Calculated properties

DFT-r2SCAN run on NiYP (I4₁md, #109) finished: formation energy = -1.33 eV per atom
VASP (PBEsol with hybrid band edges) run on CuI, doped with 10^18.5 cm⁻³ S, grown at 350 °C with anion share 0.74 finished: log10 of the holes per cm³ = 19.11, acceptor level = 0.327 eV, log10 of the compensating charge per cm³ = 18.46, log10 of the solubility per cm³ = 18.35, supersaturation = 0.00963 eV